DFT results

compound, space group, system, method, cubic forces at classical thermal displacements percent of harmonic, four phonon percent of heat carrying phonons scattering, tunnelling percent of conductivity
Cu2SnTe3, Imm2, at 300 K, r²SCAN+rVV10, 22, 18, 1
Ti6Ge5, Ibam, at 600 K, r2SCAN, 19, 12, 14
Mo2C, P-31m, at 600 K, r2SCAN, 20, 10, 2
LiAlSe2, Pna21, at 600 K, r2SCAN, 29, 20, 4
MnV3S8, P63mc, at 600 K, r2SCAN, 26, 10, 15
ZnPtIrO6, P-31c, at 600 K, r2SCAN, 20, 17, 14
Zn2SnS4, I-42m, at 300 K, r2SCAN, 18, 9, 1
ZrSn2O6, P-31m, at 300 K, r2SCAN, 13, 2, 2
zinc chloride, P42/nmc, at 300 K, r²SCAN+rVV10, 24, 31, 4
MgZn2S3, Imm2, at 600 K, r2SCAN, 29, 17, 3
thulium(III) sulfide, R-3c, at 300 K, r2SCAN, 18, 6, 2
bulk Janus 3R-molybdenum sulfide selenide, -, at 300 K, r²SCAN+rVV10, 12, 2, 0.00
Cd2OS, Cmc21, at 300 K, r2SCAN, 24, 14, 5
RhNbO4, P2/c, at 600 K, r2SCAN, 20, 9, 10
AuSbSe, Cm, at 300 K, r²SCAN+rVV10, 21, 13, 1
Ca2YW2O8(AsO4), I41/a, at 600 K, r2SCAN, 20, 14, 45
ZnInAlTeSe3, P1, at 600 K, r²SCAN+rVV10, 26, 15, 3
WMo2O6, P42/mnm, at 600 K, r²SCAN+U, 21, 7, 5
Cu2Mg11O13, C2/m, at 300 K, r2SCAN, 13, 9, 7
molybdenum phosphide, P-6m2, at 600 K, r2SCAN, 16, 6, 0.00
ordered Sr0.5Ca0.5Te2, P4/nbm, at 300 K, r²SCAN+rVV10, 22, 8, 7
KPr(SeO4)2, P21/c, at 300 K, r2SCAN, 16, 17, 32
Co2AlO4, Imma, at 600 K, r²SCAN+U, 19, 5, 3
L10 MnGa, -, at 600 K, r2SCAN, 25, 26, 2
Sr2SbH, P4/nmm, at 600 K, r²SCAN+rVV10, 25, 27, 7
MgPt3O6, Cmmm, at 600 K, r2SCAN, 17, 12, 2
ZnMn2SnO6, R3, at 600 K, r²SCAN+U, 22, 17, 17
CsCeCuS3, Cmcm, at 600 K, r²SCAN+rVV10, 29, 20, 13
TaMnCoAl, F-43m, at 600 K, r2SCAN, 13, 3, 1
tritin tetroxide, Pbam, at 600 K, r2SCAN, 23, 19, 13
Ba2CuO3, Immm, at 600 K, r2SCAN, 26, 10, 9
SrLaCuGaO5, Cm, at 300 K, r2SCAN, 19, 11, 23